{"compound": "amorphous WO3 with 4.1 OH per nm² (a model of tungsten's native oxide) versus amorphous HfO2 with 6.7 OH per nm²", "system": "initial uptake of tetrakis(dimethylamido)hafnium after the inhibitor butanethiol (100 Pa; a full layer wherever it stays), precursor at 10 Pa", "method": "transition-state theory on optB88-vdW//r2SCAN+rVV10 (no better than guessing on published processes)", "remark": "r2SCAN+rVV10 missed its lab check on sticking probabilities; first steps on ideal surfaces, not a film's selectivity; one patch of a glass that a learned potential made; the limits are for a further step that takes 1 s or no time; this approach missed its lab check on selectivity; uptake on HfO2 may be too low; uptake on oxidised W is rough", "lower end of the estimated range of log10 of the oxidised W versus HfO2 uptake-rate ratio at 150 °C": 0.0, "lower end of the estimated range of log10 of the oxidised W versus HfO2 uptake-rate ratio at 250 °C": 0.0, "lower end of the estimated range of log10 of the oxidised W versus HfO2 uptake-rate ratio at 350 °C": 0.0, "upper limit of lg(R_W,ox/R_HfO2) at T = 150 °C": 3.3, "upper limit of lg(R_W,ox/R_HfO2) at T = 250 °C": 4.9, "upper limit of lg(R_W,ox/R_HfO2) at T = 350 °C": 5.9}
{"compound": "Al(CH3) adsorbate on the Al3Sc(111) slab with mixed Al–Sc termination and a pre-existing Al adlayer of 13.8 atoms/nm²", "system": "1.16 nm² cell", "method": "optB88-vdW//rev-vdW-DF2", "remark": "the same calculation in rev-vdW-DF2 missed its lab check on clean surfaces", "E_f [reference phases: Al(s), CH4(g), H2(g)] [eV]": 0.18, "ΔE_ads relative to the clean surface (positive = weaker adsorption) [eV]": 0.22}
{"compound": "hydroxylated m-ZrO2(001), OH_br density = 7.5 nm⁻² (br = bridging)", "system": "reaction O-H* + MoO2Cl2 → O-MoO2Cl* + HCl (first ligand exchange), 1.07 nm² cell", "method": "r2SCAN+rVV10", "remark": "not checked against measurements", "pre-reaction adsorption energy, negative when bound [eV]": -2.07, "E(separated products) − E(separated reactants) [eV]": -1.38, "ΔE_rxn from the separated reactants to the adsorbed products, prior to desorption [eV]": -1.63, "energy needed to release the adsorbed product into the gas phase [eV]": 0.25}
{"compound": "α-Al2O3", "space_group": "R-3c", "system": "interstitial Fe, charge +3, spin 1/2, about Ci symmetry", "method": "PBEsol on HSE06 geometries", "net unpaired spin on all aluminum atoms combined [electrons]": 0.01, "net unpaired spin on all iron atoms combined [electrons]": 0.89, "net unpaired spin on all oxygen atoms combined [electrons]": 0.10}
{"compound": "Ge-doped polar orthorhombic Hf0.5Zr0.5O2 (Pca2₁) with Ge on 6.25% of cation sites", "system": "(001) film at -2% biaxial strain, one quasi-random Hf15Zr15Ge2O64 cell, uniform polarization reversal with oxygen crossing the cation planes, through Pbcm", "method": "DFT-PBEsol", "remark": "not checked against measurements", "ferroelectric switching energy barrier [meV per formula unit]": 134.8, "end-point energy difference of the switching path (final minus initial) at fixed dopant arrangement [meV per formula unit]": 1.5, "spontaneous polarisation along c, taken as half the switched charge [μC/cm²]": 73.5}
{"compound": "wurtzite BeO", "space_group": "No. 186", "system": "point defect Ge_Be, neutral, 1e20 defects/cm³, averaged over directions", "method": "HSE06 (partly with r2SCAN force constants) + T-matrix and Boltzmann transport", "remark": "the same calculation in r2SCAN missed its lab check", "lattice thermal conductivity κL at room temperature for a boundary mean free path of 20 nm [W/(m·K)]": 41.0, "lattice thermal conductivity κL at room temperature for a boundary mean free path of 100 nm [W/(m·K)]": 79.0, "lattice thermal conductivity κL at room temperature for a boundary mean free path of 1000 nm [W/(m·K)]": 108}
{"compound": "OH-terminated amorphous HfO2 (6.7 OH nm⁻²)", "system": "reaction O-H* + MoO2Cl2 → O-MoO2Cl* + HCl, 1.19 nm² cell", "method": "r2SCAN+rVV10", "remark": "one patch of a glass that a learned potential made", "length of the new Mo-O bond in the product [Å]": 1.80}
{"compound": "amorphous InGaZnO4 (cooled at 3 K/ps)", "system": "O atom (bonded to 2 Ga and 1 Zn at 1.87 to 1.92 Å), defect-free, quenched sample 4", "method": "LAK on r2SCAN geometries", "remark": "such values missed their lab check; a learned potential made the glass", "C_Q(¹⁷O) [MHz]": 5.24}
{"compound": "dimerized (100) face of Si0.5Ge0.5 (2×1 reconstruction, every dimer atom singly H-terminated)", "system": "PCl3 adsorbed, 1.22 nm² cell", "method": "optB88-vdW//r2SCAN+rVV10", "remark": "not checked against measurements; one random arrangement of the alloy", "molecular E_ads, negative for exothermic adsorption [eV]": -0.44}
{"compound": "rutile-phase TiO2 containing 1 Al and 1 P in place of Ti atoms per 16 formula units", "system": "lowest arrangement found, stress-free, space group P1, the ideal rutile cell's axes a ≤ b", "method": "DFT-PBEsol", "remark": "the same calculation in r2SCAN+rVV10 missed its lab check; the rutile cell can't hold a distortion that may lower it; the cell is polar, so this may be a frozen ferroelectric's response; undoped rutile TiO2 comes out much too soft", "soft-mode frequency along the a axis [cm⁻¹]": 71, "soft-mode wavenumber along b [cm⁻¹]": 71, "soft phonon frequency for polarization along c [cm⁻¹]": 60, "fractional soft-mode contribution to ε_ion along a": 0.28, "b-axis soft-mode contribution normalized to the b-axis ionic dielectric constant": 0.22, "fractional soft-mode contribution to ε_ion along c": 0.65}
{"compound": "clean Si(100) (p(2×2), buckled dimers)", "system": "one impact of a neutral 25 eV He atom, incident along the normal, on a line that passes 1.79 Å from Si at the top and 0.84 Å from Si 1.4 Å below the top, slab at 0 K, depths below the host's highest atom, negative above it", "method": "r2SCAN molecular dynamics", "remark": "one trajectory, not a mean", "instantaneous depth of the bombarding particle 0.4 fs into the trajectory [Å]": -2.42, "instantaneous depth of the bombarding particle 2.3 fs into the trajectory [Å]": -1.77, "instantaneous depth of the bombarding particle 4.1 fs into the trajectory [Å]": -1.12, "instantaneous depth of the bombarding particle 6.1 fs into the trajectory [Å]": -0.47, "instantaneous depth of the bombarding particle 8.1 fs into the trajectory [Å]": 0.17, "instantaneous depth of the bombarding particle 10.1 fs into the trajectory [Å]": 0.80}
{"compound": "amorphous In-Ga-Zn-O (In:Ga:Zn = 3:1:2)", "system": "In atom (bonded to 5 O; to 6 O without the defect; 2.52 Å from the defect) at an O vacancy (charge 0; the missing O was bonded to 2 In and 2 Zn; nearest metals Zn at 1.7 Å, In at 2.0 Å, Zn at 2.3 Å, In at 2.5 Å and In at 3.2 Å)", "method": "LAK on r2SCAN geometries", "remark": "such values missed their lab check, which had only other elements; a learned potential made the glass; it may ionize in a larger cell; the sign means little, as η is near 1", "C_Q(¹¹⁵In) [MHz]": 192}